Calculated properties

RuCpEt(CO)2 adsorbed on α-cristobalite SiO2(101) with 4.9 single silanols per nm², coverage 0.61 per nm², intact
functional: RPBE-D3//r2SCAN+rVV10
remark: the same calculation in r2SCAN+rVV10 missed its lab check
adsorption energy (negative if bound): -0.70 eV